With r2SCAN, we obtain for ordered La2Ni2GeAs0.5P0.5 [Imm2] (ε_[010] = +0.8%, uniaxial) an average volume per atom of 20.6 Å3/atom.